Simulation summary

SiO2 on Si(001) under 1.5% biaxial compression, Si dangling bond (backed by three Si, a centre of the Pb family) near the interface, 0.9 Å into the Si from interface 1 by TASK (remark: one site in one model; one charge is only metastable; the same calculation in HSE06 failed its lab check) => thermodynamic transition level ε(+1/0) relative to the Si valence band maximum -0.35 eV